diamond cubic Si [Fd-3m], Sb on Si's site next to Te on Si's site, net spin 1 μB at charge +2 and 0 μB at charge +1 by HSE06 hybrid DFT (remark: it has rearranged away from the named sites; the pair isn't bound at some charges; such values missed their lab check) -> Franck–Condon energy EFC in final charge state +2, from the ground-state geometry of initial charge state +1 0.54 eV, Franck–Condon energy EFC in final charge state +1, from the ground-state geometry of initial charge state +2 0.31 eV
bixbyite indium(III) oxide [Ia-3], Zn substitutional on In next to a vacant In site, on In bonded to 6 O at 2.18 Å on average and In bonded to 6 O at 2.19 Å on average, magnetization 2 μB per cell at charge 0 and 1 μB per cell at charge -1 by HSE06 hybrid DFT (remark: such values missed their lab check) -> Franck–Condon energy EFC in final charge state 0, from the ground-state geometry of initial charge state -1 1.36 eV, Huang–Rhys factor S for relaxation in charge state 0 from the geometry of charge state -1 50, energy of the effective phonon mode at charge 0, 1D configuration coordinate for the 0/-1 transition 24 meV, energy of the effective phonon mode at charge -1, 1D configuration coordinate for the 0/-1 transition 29 meV
hexagonal La2O3 [P-3m1], vanadium (V, which isn't a vacancy) on La's site, net spin 2 μB at charge 0 and 3 μB at charge -1 by DD-r2SCAN (remark: from an extrapolated curve; such values missed their lab check) -> Franck–Condon energy EFC in final charge state -1, from the ground-state geometry of initial charge state 0 1.73 eV
germanium, P–vacancy pair (E center), total magnetic moment 1 μB for q = -2 and 0 μB for q = -3 by HISS (remark: such values missed their lab check) -> Franck–Condon energy EFC in final charge state -2, from the ground-state geometry of initial charge state -3 0.11 eV, Huang–Rhys factor S for relaxation in charge state -2 from the geometry of charge state -3 9.1, energy of the effective phonon mode at charge -2, 1D configuration coordinate for the -2/-3 transition 12 meV, Franck–Condon energy EFC in final charge state -3, from the ground-state geometry of initial charge state -2 0.13 eV, Huang–Rhys factor S for relaxation in charge state -3 from the geometry of charge state -2 11, energy of the effective phonon mode at charge -3, 1D configuration coordinate for the -2/-3 transition 12 meV
disilicon dinitride oxide [Cmc2_1], Fe substitutional on Si, total magnetic moment 3 μB for q = +1 and 4 μB for q = 0 by HSE06 hybrid DFT (remark: the spin is unsure; from an extrapolated curve; such values missed their lab check) -> Franck–Condon energy EFC in final charge state +1, from the ground-state geometry of initial charge state 0 0.59 eV, Huang–Rhys factor S for relaxation in charge state +1 from the geometry of charge state 0 8.9
Ge4SeS3 [P-1], Cr at an interstitial site, ordered alloy by r2SCAN+rVV10 with HSE06 band edges (remark: a lower state may be missing; unreliable, as a larger cell changes the relaxation energy greatly) -> reorganisation energy λ for hole capture by a centre of charge 0 0.15 eV, average phonon energy ⟨ħω⟩ for hole trapping at a defect of charge 0 22 meV
quartz (silicon dioxide) [P3_221], B at an interstitial site, net spin moment: 1 μB for charge 0, 0 μB for charge -1, metastable defect configuration for charge 0 by DD-r2SCAN (remark: one charge is never the lowest (negative U); such values missed their lab check) -> Franck–Condon energy EFC in final charge state 0, from the ground-state geometry of initial charge state -1 1.70 eV, Franck–Condon energy EFC in final charge state -1, from the ground-state geometry of initial charge state 0 2.21 eV
wurtzite AlN [P63mc], C on Al's site, net spin 0 μB at charge -1 and 1 μB at charge -2, in a metastable form at charge -1 by r2SCAN meta-GGA (remark: it has rearranged away from the named sites; one charge is never the lowest (negative U); from an extrapolated curve; such values missed their lab check) -> Franck–Condon energy EFC in final charge state -2, from the ground-state geometry of initial charge state -1 2.32 eV
rutile stannic oxide, Mo substitutional on Sn, total magnetic moment 0 μB for q = +2 and 1 μB for q = +1 by r2SCAN meta-GGA (remark: such values missed their lab check) -> Franck–Condon energy EFC in final charge state +2, from the ground-state geometry of initial charge state +1 0.76 eV, Huang–Rhys factor S for relaxation in charge state +2 from the geometry of charge state +1 17, energy of the effective phonon mode at charge +2, 1D configuration coordinate for the +2/+1 transition 37 meV, Franck–Condon energy EFC in final charge state +1, from the ground-state geometry of initial charge state +2 0.78 eV, Huang–Rhys factor S for relaxation in charge state +1 from the geometry of charge state +2 17, energy of the effective phonon mode at charge +1, 1D configuration coordinate for the +2/+1 transition 37 meV
beta-silicon carbide, Mo substitutional on Si, total magnetic moment 1 μB for q = +1 and 2 μB for q = 0 by HSE06 hybrid DFT (remark: such values missed their lab check) -> Franck–Condon energy EFC in final charge state +1, from the ground-state geometry of initial charge state 0 0.33 eV, Huang–Rhys factor S for relaxation in charge state +1 from the geometry of charge state 0 3.8, energy of the effective phonon mode at charge +1, 1D configuration coordinate for the +1/0 transition 78 meV, Franck–Condon energy EFC in final charge state 0, from the ground-state geometry of initial charge state +1 0.33 eV, Huang–Rhys factor S for relaxation in charge state 0 from the geometry of charge state +1 3.8, energy of the effective phonon mode at charge 0, 1D configuration coordinate for the +1/0 transition 77 meV
zinc(II) oxide, Ru substitutional on Zn, net spin moment: 4 μB for charge +2, 5 μB for charge +1, metastable defect configuration for charge +2 by HISS (remark: a lower electronic state was found; such values missed their lab check) -> Franck–Condon energy EFC in final charge state +2, from the ground-state geometry of initial charge state +1 1.81 eV, Franck–Condon energy EFC in final charge state +1, from the ground-state geometry of initial charge state +2 2.24 eV
monoclinic gallium(III) oxide, Li substitutional on Ga next to H at an interstitial site, Ga sublattice position coordinated by 4 O atoms, mean separation 1.84 Å, total spin magnetization 1 μB (charge state 0), 0 μB (charge state -1) by HISS (remark: such values missed their lab check) -> Franck–Condon energy EFC in final charge state 0, from the ground-state geometry of initial charge state -1 1.37 eV, Huang–Rhys factor S for relaxation in charge state 0 from the geometry of charge state -1 32, energy of the effective phonon mode at charge 0, 1D configuration coordinate for the 0/-1 transition 38 meV, Franck–Condon energy EFC in final charge state -1, from the ground-state geometry of initial charge state 0 1.51 eV, Huang–Rhys factor S for relaxation in charge state -1 from the geometry of charge state 0 31, energy of the effective phonon mode at charge -1, 1D configuration coordinate for the 0/-1 transition 44 meV
2H-tungsten disulphide, C substitutional on S, total magnetic moment 0 μB for q = 0 and 1 μB for q = -1 by r2SCAN meta-GGA (remark: such values missed their lab check) -> Franck–Condon energy EFC in final charge state 0, from the ground-state geometry of initial charge state -1 0.06 eV, Huang–Rhys factor S for relaxation in charge state 0 from the geometry of charge state -1 2.0, energy of the effective phonon mode at charge 0, 1D configuration coordinate for the 0/-1 transition 31 meV, Franck–Condon energy EFC in final charge state -1, from the ground-state geometry of initial charge state 0 0.07 eV, Huang–Rhys factor S for relaxation in charge state -1 from the geometry of charge state 0 2.0, energy of the effective phonon mode at charge -1, 1D configuration coordinate for the 0/-1 transition 33 meV
gallium(III) nitride, Al substitutional on Ga next to a Zn substitutional on Ga, total magnetic moment 1 μB for q = 0 and 0 μB for q = -1 by DD-r2SCAN (remark: from an extrapolated curve; such values missed their lab check) -> Franck–Condon energy EFC in final charge state 0, from the ground-state geometry of initial charge state -1 0.48 eV, Huang–Rhys factor S for relaxation in charge state 0 from the geometry of charge state -1 15
β-silicon nitride [P6_3/m], Mg substitutional on Si next to a Ti substitutional on Si, net spin moment: 0 μB for charge 0, 1 μB for charge -1, metastable defect configuration for charge -1 by DD-r2SCAN (remark: from an extrapolated curve; such values missed their lab check) -> Franck–Condon energy EFC in final charge state 0, from the ground-state geometry of initial charge state -1 1.86 eV
alpha-Al2O3 [R-3c], Pt on Al's site, net spin 0 μB at charge +1 and 1 μB at charge 0 by HSE06 hybrid DFT (remark: such values missed their lab check) -> Franck–Condon energy EFC in final charge state +1, from the ground-state geometry of initial charge state 0 1.60 eV, Huang–Rhys factor S for relaxation in charge state +1 from the geometry of charge state 0 22, energy of the effective phonon mode at charge +1, 1D configuration coordinate for the +1/0 transition 66 meV, Franck–Condon energy EFC in final charge state 0, from the ground-state geometry of initial charge state +1 1.67 eV, Huang–Rhys factor S for relaxation in charge state 0 from the geometry of charge state +1 25, energy of the effective phonon mode at charge 0, 1D configuration coordinate for the +1/0 transition 60 meV
rutile germania, Ru substitutional on Ge, total magnetic moment 3 μB for q = +1 and 2 μB for q = 0 by r2SCAN meta-GGA (remark: such values missed their lab check) -> Franck–Condon energy EFC in final charge state +1, from the ground-state geometry of initial charge state 0 0.64 eV, Huang–Rhys factor S for relaxation in charge state +1 from the geometry of charge state 0 9.1, energy of the effective phonon mode at charge +1, 1D configuration coordinate for the +1/0 transition 57 meV, Franck–Condon energy EFC in final charge state 0, from the ground-state geometry of initial charge state +1 0.65 eV, Huang–Rhys factor S for relaxation in charge state 0 from the geometry of charge state +1 9.3, energy of the effective phonon mode at charge 0, 1D configuration coordinate for the +1/0 transition 58 meV
baddeleyite-type hafnia, vacant O site next to H at an interstitial site, O sublattice position coordinated by 3 Hf atoms, mean separation 2.08 Å, total spin magnetization 0 μB (charge state +3), 1 μB (charge state +2) by DD-r2SCAN (remark: one charge is never the lowest (negative U); the pair isn't bound at some charges; such values missed their lab check) -> Franck–Condon energy EFC in final charge state +3, from the ground-state geometry of initial charge state +2 1.31 eV, Huang–Rhys factor S for relaxation in charge state +3 from the geometry of charge state +2 44, energy of the effective phonon mode at charge +3, 1D configuration coordinate for the +3/+2 transition 25 meV, Franck–Condon energy EFC in final charge state +2, from the ground-state geometry of initial charge state +3 1.31 eV, Huang–Rhys factor S for relaxation in charge state +2 from the geometry of charge state +3 43, energy of the effective phonon mode at charge +2, 1D configuration coordinate for the +3/+2 transition 26 meV
monoclinic zirconium dioxide, Cu substitutional on Zr, total magnetic moment 0 μB for q = -1 and 1 μB for q = -2 by r2SCAN meta-GGA (remark: the spin is unsure; such values missed their lab check) -> Franck–Condon energy EFC in final charge state -1, from the ground-state geometry of initial charge state -2 0.87 eV, Huang–Rhys factor S for relaxation in charge state -1 from the geometry of charge state -2 17, energy of the effective phonon mode at charge -1, 1D configuration coordinate for the -1/-2 transition 43 meV, Franck–Condon energy EFC in final charge state -2, from the ground-state geometry of initial charge state -1 0.96 eV, Huang–Rhys factor S for relaxation in charge state -2 from the geometry of charge state -1 20, energy of the effective phonon mode at charge -2, 1D configuration coordinate for the -1/-2 transition 42 meV
zinc telluride, Ge substitutional on Zn, total magnetic moment 1 μB for q = +1 and 0 μB for q = 0 by DD-r2SCAN (remark: such values missed their lab check) -> Franck–Condon energy EFC in final charge state +1, from the ground-state geometry of initial charge state 0 0.25 eV, Huang–Rhys factor S for relaxation in charge state +1 from the geometry of charge state 0 16, energy of the effective phonon mode at charge +1, 1D configuration coordinate for the +1/0 transition 14 meV, Franck–Condon energy EFC in final charge state 0, from the ground-state geometry of initial charge state +1 0.27 eV, Huang–Rhys factor S for relaxation in charge state 0 from the geometry of charge state +1 18, energy of the effective phonon mode at charge 0, 1D configuration coordinate for the +1/0 transition 14 meV
cubic boron nitride, Mg substitutional on B, total magnetic moment 1 μB for q = 0 and 0 μB for q = -1 by r2SCAN meta-GGA (remark: depends on the cell's size; such values missed their lab check) -> Franck–Condon energy EFC in final charge state 0, from the ground-state geometry of initial charge state -1 0.21 eV, Huang–Rhys factor S for relaxation in charge state 0 from the geometry of charge state -1 1.6, energy of the effective phonon mode at charge 0, 1D configuration coordinate for the 0/-1 transition 97 meV, Franck–Condon energy EFC in final charge state -1, from the ground-state geometry of initial charge state 0 0.25 eV, Huang–Rhys factor S for relaxation in charge state -1 from the geometry of charge state 0 1.8, energy of the effective phonon mode at charge -1, 1D configuration coordinate for the 0/-1 transition 120 meV
HZO [Pc], Rh substitutional on Hf, total magnetic moment 1 μB for q = 0 and 0 μB for q = -1 by HISS (remark: such values missed their lab check) -> Franck–Condon energy EFC in final charge state 0, from the ground-state geometry of initial charge state -1 0.96 eV, Huang–Rhys factor S for relaxation in charge state 0 from the geometry of charge state -1 18, energy of the effective phonon mode at charge 0, 1D configuration coordinate for the 0/-1 transition 45 meV, Franck–Condon energy EFC in final charge state -1, from the ground-state geometry of initial charge state 0 0.99 eV, Huang–Rhys factor S for relaxation in charge state -1 from the geometry of charge state 0 20, energy of the effective phonon mode at charge -1, 1D configuration coordinate for the 0/-1 transition 42 meV
cubic yttria, Ge substitutional on Y, Y sublattice position coordinated by 6 O atoms, mean separation 2.28 Å, total spin magnetization 0 μB (charge state +1), 1 μB (charge state 0) by HISS (remark: one charge is never the lowest (negative U); such values missed their lab check) -> Franck–Condon energy EFC in final charge state +1, from the ground-state geometry of initial charge state 0 2.80 eV
diamond (carbon), O-vacancy complex, total magnetic moment 2 μB for q = 0 and 3 μB for q = -1 by HISS (remark: the spin is unsure; such values missed their lab check) -> Franck–Condon energy EFC in final charge state 0, from the ground-state geometry of initial charge state -1 1.11 eV, Huang–Rhys factor S for relaxation in charge state 0 from the geometry of charge state -1 13, energy of the effective phonon mode at charge 0, 1D configuration coordinate for the 0/-1 transition 88 meV, Franck–Condon energy EFC in final charge state -1, from the ground-state geometry of initial charge state 0 1.82 eV, Huang–Rhys factor S for relaxation in charge state -1 from the geometry of charge state 0 23, energy of the effective phonon mode at charge -1, 1D configuration coordinate for the 0/-1 transition 80 meV
aluminum arsenide, vacant Al site, total magnetic moment 3 μB for q = 0 and 2 μB for q = -1 by r2SCAN meta-GGA (remark: the spin is unsure; such values missed their lab check) -> Franck–Condon energy EFC in final charge state 0, from the ground-state geometry of initial charge state -1 0.21 eV, Huang–Rhys factor S for relaxation in charge state 0 from the geometry of charge state -1 15, energy of the effective phonon mode at charge 0, 1D configuration coordinate for the 0/-1 transition 12 meV, Franck–Condon energy EFC in final charge state -1, from the ground-state geometry of initial charge state 0 0.19 eV, Huang–Rhys factor S for relaxation in charge state -1 from the geometry of charge state 0 12, energy of the effective phonon mode at charge -1, 1D configuration coordinate for the 0/-1 transition 14 meV
Cu2O [Pn-3m], Mg on Cu's site, net spin 0 μB at charge +1 and 1 μB at charge 0 by DD-r2SCAN (remark: it has rearranged away from the named sites; such values missed their lab check) -> Franck–Condon energy EFC in final charge state +1, from the ground-state geometry of initial charge state 0 0.16 eV, Huang–Rhys factor S for relaxation in charge state +1 from the geometry of charge state 0 10, energy of the effective phonon mode at charge +1, 1D configuration coordinate for the +1/0 transition 13 meV, Franck–Condon energy EFC in final charge state 0, from the ground-state geometry of initial charge state +1 0.12 eV, Huang–Rhys factor S for relaxation in charge state 0 from the geometry of charge state +1 8.0, energy of the effective phonon mode at charge 0, 1D configuration coordinate for the +1/0 transition 11 meV
IGZO [P2/m], Ga antisite on the Zn site next to a native O interstitial, no cation disorder, net spin moment 0 μB in charge state +1 and 1 μB in charge state 0, charge state +1 being a metastable configuration by DD-r2SCAN (remark: a lower electronic state was found; one charge is never the lowest (negative U); the pair isn't bound at some charges; from an extrapolated curve; such values missed their lab check) -> Franck–Condon energy EFC in final charge state 0, from the ground-state geometry of initial charge state +1 4.62 eV
hafnium orthosilicate [I4_1/amd], Ni substitutional on Hf, total magnetic moment 3 μB for q = -1 and 2 μB for q = -2 by DD-r2SCAN (remark: such values missed their lab check) -> Franck–Condon energy EFC in final charge state -1, from the ground-state geometry of initial charge state -2 0.90 eV, Huang–Rhys factor S for relaxation in charge state -1 from the geometry of charge state -2 16, energy of the effective phonon mode at charge -1, 1D configuration coordinate for the -1/-2 transition 47 meV, Franck–Condon energy EFC in final charge state -2, from the ground-state geometry of initial charge state -1 0.93 eV, Huang–Rhys factor S for relaxation in charge state -2 from the geometry of charge state -1 16, energy of the effective phonon mode at charge -2, 1D configuration coordinate for the -1/-2 transition 47 meV
zinc(II) selenide, As substitutional on Se, total magnetic moment 1 μB for q = 0 and 0 μB for q = -1 by r2SCAN meta-GGA (remark: from an extrapolated curve; such values missed their lab check) -> Franck–Condon energy EFC in final charge state 0, from the ground-state geometry of initial charge state -1 0.17 eV, Huang–Rhys factor S for relaxation in charge state 0 from the geometry of charge state -1 11
rutile titania, Al substitutional on Ti, total magnetic moment 1 μB for q = 0 and 0 μB for q = -1 by HSE06 hybrid DFT (remark: depends on the cell's size; from an extrapolated curve; such values missed their lab check) -> Franck–Condon energy EFC in final charge state 0, from the ground-state geometry of initial charge state -1 1.24 eV, Huang–Rhys factor S for relaxation in charge state 0 from the geometry of charge state -1 40
cubic zinc sulphide, Ag substitutional on Zn, total magnetic moment 1 μB for q = 0 and 0 μB for q = -1 by HSE06 hybrid DFT (remark: such values missed their lab check) -> Franck–Condon energy EFC in final charge state 0, from the ground-state geometry of initial charge state -1 0.22 eV, Huang–Rhys factor S for relaxation in charge state 0 from the geometry of charge state -1 10, energy of the effective phonon mode at charge 0, 1D configuration coordinate for the 0/-1 transition 17 meV, Franck–Condon energy EFC in final charge state -1, from the ground-state geometry of initial charge state 0 0.25 eV, Huang–Rhys factor S for relaxation in charge state -1 from the geometry of charge state 0 11, energy of the effective phonon mode at charge -1, 1D configuration coordinate for the 0/-1 transition 18 meV
CuAu-type GaInAs2, Rh substitutional on Ga, total magnetic moment 1 μB for q = +1 and 2 μB for q = 0 by r2SCAN meta-GGA (remark: the spin is unsure; such values missed their lab check) -> Franck–Condon energy EFC in final charge state +1, from the ground-state geometry of initial charge state 0 0.10 eV, Huang–Rhys factor S for relaxation in charge state +1 from the geometry of charge state 0 7.7, energy of the effective phonon mode at charge +1, 1D configuration coordinate for the +1/0 transition 11 meV, Franck–Condon energy EFC in final charge state 0, from the ground-state geometry of initial charge state +1 0.11 eV, Huang–Rhys factor S for relaxation in charge state 0 from the geometry of charge state +1 8.2, energy of the effective phonon mode at charge 0, 1D configuration coordinate for the +1/0 transition 12 meV